Computed values

α-cristobalite SiO2(101) with 4.9 single silanols per nm², band of the bend of OH bonded to Si (mixed with the bend of CH bonded to two C and Hf; Si-O stretch of O bonded to Hf and Si; the higher in wavenumber of 2 such; one mode per cell) at the reacting site after the step O-H* + Hf(MeCp)2Me(OMe) → O-Hf(MeCp)2(OMe)* + CH4, 1.6 nm² cell | rev-vdW-DF2 (remark: such values missed their lab check in r2SCAN+rVV10; the product may have lower forms) | harmonic frequency 1042 cm^-1
HfO2 [Pca21], C on O's site next to Sr on Hf's site, charge -1, at a 3-fold site of O, C1 symmetry, local vibrational mode: the highest of 2, mainly a stretch of O-C | r²SCAN (remark: its lab check passed, but had no case like this) | harmonic vibrational frequency 892 cm^-1 | ω_harm (¹²C → ¹³C at the defect's C) 870 cm^-1 | harmonic LVM frequency with one ¹⁶O located 1.47 Å from the defect C replaced by ¹⁸O 877 cm^-1